Compound, Space group, System, Method, Remark, ω_max(Γ) [cm^-1]
IrCo3GeSi3, R3, -, PET-OMat-S (machine-learned potential), without LO-TO splitting, 393
VAl3O4Cl4, Fmm2, on the lattice of Sc3VO4Cl4, HSE06+D3(BJ), without LO-TO splitting, 622
NiIr2La2, Immm, +1.5% biaxial strain in the (001) plane, DFT-r2SCAN, without LO-TO splitting, 212
ZrBaP2O8, P-3m1, -, DFT-PBEsol, without LO-TO splitting, 1171
NTe2O, P-1, -, rVV10, without LO-TO splitting, 707
CsCl-type LaAg, Pm-3m, -, DFT-HSE06, without LO-TO splitting, 97
TlAuBa2O4, P4/mmm, -, DFT-PBEsol, without LO-TO splitting, 655
Pd2Ta, Immm, +2.4% biaxial strain in the (001) plane, PET-OMat-S (machine-learned potential), without LO-TO splitting, 199
SnAu2SSe2, Cmc21, -, DFT-PBEsol, without LO-TO splitting, 331
Pt2RhSc, P4/mmm, -, PET-OMat-S (machine-learned potential), without LO-TO splitting, 234
ZnNiLa2, Amm2, +3% biaxial strain in the (001) plane, PET-OMat-S (machine-learned potential), without LO-TO splitting, 154
CsCl-type InPd, -, +1.6% uniaxial strain along [110], DFT-HSE06, without LO-TO splitting, 144
NbTe, P-6m2, -, MACE-MPA-0 (machine-learned potential), without LO-TO splitting, 184
Cs2AgScCl6, Fm-3m, -, DFT-PBEsol, without LO-TO splitting, 297
ZnGa2GeN4, I-4, -, DFT-HSE06, without LO-TO splitting, 736
Al2Ta3, P4/mbm, -, EAM (force field), without LO-TO splitting, 386